{"formula": "Cs₂KMg₂F₇", "sg": "#139", "xc": "r²SCAN", "net moment [μB per atom]": 0.00}
{"formula": "RbK₂Au₃P₂", "sg": "#166", "xc": "HSE06", "theoretical least direct gap [eV]": 1.66, "theoretical band gap with spin-orbit coupling [eV]": 1.42}
{"formula": "Hg3BeSe4", "sg": "I-42m", "xc": "r²SCAN+rVV10", "volume [Å³ per atom]": 25.3}
{"formula": "Mg₂In(10-10) slab", "sg": "#189", "xc": "r²SCAN", "work function [eV]": 3.93}